Calculations on an O atom (bonded to 1 In and 2 Ga; 2.64 Å from the defect) at an O vacancy holding two H (charge 0; as two H on metals; the missing O was bonded to 1 In and 2 Ga; nearest metals Ga at 1.9 Å, Ga at 2.0 Å, In at 2.2 Å, In at 3.5 Å and Ga at 3.7 Å) in In-Ga-O in the amorphous phase (In:Ga at. ratio 1:1) with r2SCAN meta-GGA (remark: not checked against measurements; a learned potential made the glass; with the core hole its sign may differ) yield an O 1s XPS binding energy shift (initial-state approximation) referenced to the mean of all O sites in the defect-free film of -0.01 eV and an initial-state O 1s core-level binding energy shift relative to the same atom in the defect-free structure of -0.15 eV.
Calculations on dissociative ionization of gas-phase WF4(NH2) by electron impact to give WF3(NH2)⁺ + F + 2e⁻ with B2GP-PLYP-D3(BJ)//ωB97X-D3(BJ) (remark: not checked against measurements) yield a thermodynamic energy threshold E_thr at 0 K of 13.02 eV.
With r2SCAN+rVV10, we obtain for a short-circuited metal-insulator-metal stack (metal: Pt(111), insulator: wurtzite Al0.67Sc0.33N(0001)) (8 cation planes thick, ordered alloy with zigzag chains of the rarer cation, fcc Pt strained to fit the film, abrupt single-domain model, with Si in place of all the outermost cations at its top interface, polarized toward the top interface, at the interface that the polarization points toward) (remark: not checked against measurements; an electrode reconstructed; the film reconstructed here) a Sc(film)–Pt(electrode) contacts per unit interface area of 3.6 per nm², a shortest Sc(film)–Pt(electrode) distance of 3.15 Å and an interatomic distance averaged over Sc(film)···Pt(electrode) contacts of 3.15 Å.
With r2SCAN with semicore states, we obtain for an In atom (bonded to 5 O at 2.04 to 2.24 Å) (the higher in coupling of 2 such) in melt-quenched amorphous InGaZnO4 (quench rate 270 K/ps) (quenched sample no. 3, free of defects) (remark: such values missed their lab check, which had only other elements; a learned potential made the glass) a ¹¹⁵In quadrupole coupling C_Q (eQV_zz/h) of 388 MHz.
With r2SCAN+rVV10, we obtain for the reaction Cl* + H* → HCl(g) (recombinative desorption) at the two atoms of one dimer (Si-Cl and Ge-H) on otherwise H-covered Si0.5Ge0.5(001)-2×1, strained to the lattice of Si (−2.0%) (2.36 nm² cell) (remark: not checked against measurements; one random arrangement of the alloy) an overall reaction energy, products separated of 2.63 eV.
With CCSD(T)//ωB97X-D3(BJ), we obtain for gaseous AlH3(SMe2) (name: (dimethyl sulfide)trihydridoaluminium) (remark: not checked against measurements) a VIE of 10.09 eV, an adiabatic IE of 8.89 eV, an adiabatic electron affinity (optimised anion fragmented but still loosely held together) of 0.48 eV and a vertical detachment energy (VDE) of the anion as a loosely bound fragment complex of 3.96 eV.
With RPBE//rev-vdW-DF2, we obtain for a layer of adsorbed CN on Si-terminated hexagonal MoSi2(10-11) (cell cross-section 1.07 nm^2) (remark: not checked against measurements; the surface itself rearranges) a mean formation energy per adsorbate at 0.9 per nm², referenced to CH4(g), NH3(g) and H2(g) of 2.49 eV, a mean formation energy per adsorbate at 3.7 per nm², referenced to CH4(g), NH3(g) and H2(g) of 2.77 eV, a mean formation energy per adsorbate at 5.6 per nm², referenced to CH4(g), NH3(g) and H2(g) of 2.85 eV, a mean formation energy per adsorbate at 7.5 per nm², referenced to CH4(g), NH3(g) and H2(g) of 2.88 eV and a mean formation energy per adsorbate at 8.4 per nm², referenced to CH4(g), NH3(g) and H2(g) of 2.88 eV.
With DFT (PBEsol), we obtain for o-Hf0.5Zr0.5O2 (Pca2₁, polar) (-1% biaxially strained (001) film, disorder represented by a single Hf16Zr16O64 SQS, concerted polarization flip via Pbcm as the oxygens pass between cations from one side of their plane to the other) (remark: not checked against measurements) a transition-state energy for polarization switching, relative to the initial polar state of 153.1 meV per formula unit and a Ps along c (ΔP/2) of 66.3 μC cm⁻².
With HSE06 hybrid DFT, we obtain for H_i near the amorphous SiO2/amorphous InGaZnO4 interface, model 2 (within amorphous SiO2, 0.4 Å off interface 2, attached to 1 O in charge state q = +1, to 1 Zn in charge state q = -1) (remark: one site in one model; one charge is only metastable; its depth differs with its charge; this method missed its lab check) a (+1/-1) charge transition level above the VBM of amorphous InGaZnO4 of 3.42 eV, a depth of the (+1/-1) defect level below the conduction band edge of amorphous InGaZnO4 of -0.80 eV, a (+1/-1) charge transition level above the VBM of amorphous SiO2 of 4.17 eV and a depth of the (+1/-1) defect level below the conduction band edge of amorphous SiO2 of 3.30 eV.
Calculations on polar orthorhombic (Pca21) HfO2 with In on 6.25% of the cation sites and Nb on 6.25% of the cation sites (cell and ions relaxed to zero stress, single Hf28In2Nb2O64 SQS cell) with r2SCAN+rVV10 (remark: not checked against measurements) yield a lattice constant a of 5.234 Å, a lattice constant b of 5.013 Å and a unit-cell parameter c of 5.046 Å.
With ωB97M-V//ωB97X-D3(BJ), we obtain for the gas-phase reaction e + Rh(SiH3)(CO)3 → SiH3⁺ + Rh(CO)3 + 2e (remark: not checked against measurements) a thermodynamic energy threshold E_thr at 0 K of 10.89 eV.
Calculations on the gas-phase ion-pair formation e⁻ + BOBr → BBr⁺ + O⁻ + e⁻ with r2SCAN-D4//ωB97X-D3(BJ) (remark: not checked against measurements) yield a thermodynamic energy threshold E_thr at 0 K of 16.29 eV.
With HSE06-D3(BJ)//r2SCAN+rVV10, we obtain for the reaction aniline → NHPh* + H* (by N-H scission, opening one of the surface's Si-Si bonds) on Si(100) (2×1) reconstructed surface with every dimer atom capped by one Cl (simulation cell cross-section 1.18 nm²) (remark: r2SCAN+rVV10 missed its lab check on barriers) an ETS − EIS, with the adsorbed state as initial state (IS) of 1.54 eV and an apparent barrier (transition state vs. separated reactants) of 1.13 eV.
Calculations on diffusion of the Ti self-interstitial along the coincidence interface of C54 TiSi2(001) with Ru(0001) (matched at 1:3 surface cells, rotated by 29.9°, Ru strained by 2% and 1.4%, with a the shortest axis and c the longest) with RPBE (remark: the same calculation in r2SCAN missed its lab check; an idealized interface; metastable, as the host can rebuild around the defect; the defect's lowest form includes an antisite, and might come apart; a path might leave an antisite behind) yield a diffusion barrier along [110] of 1.76 eV, a migration barrier in the plane, perpendicular to [110] of 1.76 eV, a migration barrier along the easiest direction, referenced to bulk of 0.81 eV and a migration barrier in the easiest direction minus the bulk's, plus the segregation energy of 0.27 eV.
Calculations on the aqueous cleavage of the Si-O bond of Si(OH)3-OSi(OH)3 (a cluster model of SiO2) by water (helped by NH4⁺) (3 further explicit waters, etchant at 1 mol/L, associative path) with PBE0-D3(BJ)/SMD//B3LYP-D4 (remark: this method missed its lab check; the change with temperature is unreliable) yield a log10 k (Eyring, per bond, k in s⁻¹, 80 °C, 1 M etchant) of -0.8.
With harmonic transition-state theory on r2SCAN+rVV10//rev-vdW-DF2, we obtain for the reaction AlI2* → AlI* + I* on Al-terminated Al3Ti(110) (remark: the same calculation in rev-vdW-DF2 missed its lab check on barriers) a decadic logarithm of the forward rate coefficient in s⁻¹ at 200 °C of 9.6, a decadic logarithm of the forward rate coefficient in s⁻¹ at 300 °C of 10.1, a decadic logarithm of the forward rate coefficient in s⁻¹ at 400 °C of 10.5 and a log10 of the reverse reaction rate per site in s⁻¹ at unit coverages and 300 °C of 12.5.
Calculations on the reaction Ge2H6(g) → GeH3* + GeH3* (dissociative adsorption) at the two atoms of one dimer (bare Si and bare Si) on Si(001)-(2×1) with H on the surrounding sites and one subsurface Ga atom right under the reaction site (periodic surface cell, 2.36 nm²) with HSE06-D3(BJ)//r2SCAN+rVV10 (remark: r2SCAN+rVV10 missed its lab check on barriers) yield a surface reaction barrier from the adsorbed reactant, E_act of 0.55 eV, an apparent activation energy (TS relative to the separated reactants) of -0.06 eV and an overall activation energy, largest rise from any state to a later one of 0.55 eV.
With r2SCAN + SOC, we obtain for Mg3Pd (space group P63/mmc, hexagonal) (cell and coordinates from the r²SCAN meta-GGA) an areal ballistic conductance for transport normal to the (0001) plane of 0.759 ×10¹⁵ S/m², an areal ballistic conductance for transport normal to the (10-10) plane of 0.728 ×10¹⁵ S/m², an areal ballistic conductance for transport normal to the (11-20) plane of 0.708 ×10¹⁵ S/m² and an areal ballistic conductance for transport normal to the (10-11) plane of 0.759 ×10¹⁵ S/m².
With r2SCAN+rVV10, we obtain for the reaction O-H* + HfCl4 → O-HfCl3* + HCl at a full inhibitor layer of aniline (bound by aniline + OH* → C6H6N* + H2O; 3.6 per nm²) on wurtzite CoO(0001) with 5.7 bridging OH per nm² (a model of cobalt's native oxide) (1.40 nm² cell) (remark: not checked against measurements) an overall reaction energy, separated reactants to separated products of -1.37 eV.
With PBE0-D3(BJ)//ωB97X-D3(BJ), we obtain for gaseous Ru(CO)(NH3)⁺ (quartet, cation of: ammine(carbonyl)ruthenium) (remark: a ground state's spin is unsure) a change in electronic energy from quartet to doublet of 0.22 eV.
Calculations on RhCl(CO)3⁺ → Cl⁺ + Rh(CO)3 in the gas phase with ωB97M-V//ωB97X-D3(BJ) (remark: not checked against measurements) yield an energy of dissociation at 0 K of 7.76 eV.
With a collision-limit estimate on CCSD(T)//PBE0-D3(BJ), we obtain for the gas-phase reaction Mo(PhEt)(CO)3 → Mo(PhEt)(CO)2 + CO (PhEt: ethylbenzene) (remark: not checked against measurements) an upper-bound log10 k(p→∞) at 200 °C, with k in s⁻¹ of -5.1, an upper-bound log10 k(p→∞) at 300 °C, with k in s⁻¹ of -1.0 and an upper-bound log10 k(p→∞) at 400 °C, with k in s⁻¹ of 1.8.
Calculations on YNiGe3 (space group Cmmm) (r2SCAN structure, axes a < c < b) with PBEsol + Boltzmann transport with a constant relaxation time (remark: the same calculation in r2SCAN missed its lab check on Hall coefficients for a constant mean free path; a component's sign depends on the scattering that is assumed; so anisotropic that a polycrystal's value can lie far from the mean) yield a low-field Hall coefficient R0 for H ∥ a at T = 295 K of 1.60 ×10⁻¹⁰ m³/C, a low-field ordinary Hall constant at 295 K for a field applied along the b direction (positive if hole-like) of 2.52 ×10⁻¹⁰ m³/C, an ordinary weak-field Hall coefficient at 295 K with the field along the c axis (negative for electron-like carriers) of 0.298 ×10⁻¹⁰ m³/C and a low-field ordinary Hall constant at 295 K, averaged over field directions (positive if hole-like) of 1.47 ×10⁻¹⁰ m³/C.
With r2SCAN meta-GGA, we obtain for polar orthorhombic (Pca21) Hf0.5Zr0.5O2 with In on 6.25% of the cation sites and Ta on 6.25% of the cation sites (mechanically free, single SQS configuration Hf14Zr14In2Ta2O64, uniform polarization flip, spacer layers turn polar and polar layers turn into spacers) (remark: not checked against measurements; another path to the same state is lower) a transition-state energy for polarization switching, relative to the initial polar state of 55.3 meV per formula unit.